Simulation summary

Within PBEsol, hexagonal HfMnSi (P63/mmc, No. 194) (remark: doubtful) is found to have a formation energy of -0.47 eV/atom.

Within rev-vdW-DF2, hexagonal MoSbF (P-6m2, No. 187) is found to have a formation energy of -0.44 eV/atom.

SrCaRu2O6 (I-42m) was studied in PBEsol (remark: doubtful: it includes the strain energy of another functional's geometry), where its formation energy equals -1.98 eV/atom.

rhombohedral cadmium metastannate (R3m, No. 160) was studied in PBEsol, where its formation energy equals -1.28 eV/atom.

Within PBEsol, tetragonal BiHF2 (P4/mmm, No. 123) is found to have a formation energy of -1.37 eV/atom.

trigonal MoTa4S8 (P-3m1, No. 164) was studied in MACE-MPA-0 (machine-learned potential) (remark: doubtful: it includes the strain energy of another functional's geometry), where its formation energy equals -0.92 eV/atom.

In experiments on CeO2 (fluorite, Fm-3m), the formation enthalpy is -1089 kJ/mol (298 K). Within PBE, tetragonal ceria (P42/mnm, No. 136) is found to have a formation energy of -3.31 eV/atom.

Within PBEsol, NiAgCu4 (Pm) is found to have a formation energy of 0.08 eV/atom.

Within PET-OMAD-S (machine-learned potential), a sheet of W3S5Se is found to have a formation energy of -0.85 eV/atom.

Within rev-vdW-DF2, trigonal Ge4SiC3 (P3m1, No. 156) is found to have a formation energy of 0.73 eV/atom.

Within revPBE, cubic InCuAuCo (F-43m, No. 216) (remark: doubtful: it includes the strain energy of another functional's geometry) is found to have a formation energy of 0.19 eV/atom.

A 2D sheet of SnTaSe4 was studied in r²SCAN (remark: doubtful: it includes the strain energy of another functional's geometry), where its formation energy equals -0.62 eV/atom.

hexagonal NbSSe (P-6m2, No. 187) was studied in MACE-MPA-0 (machine-learned potential) (remark: doubtful: it includes the strain energy of another functional's geometry), where its formation energy equals -0.92 eV/atom.

Within PBE+D3(BJ), monoclinic BiCuCl4 (C2/m, No. 12) is found to have a formation energy of -0.80 eV/atom.

orthorhombic FePtK3O4 (Cmcm, No. 63) was studied in PBE+U, where its formation energy equals -1.44 eV/atom.

Within PBEsol, orthorhombic GeSi2C2Sn (Imm2, No. 44) is found to have a formation energy of 0.33 eV/atom.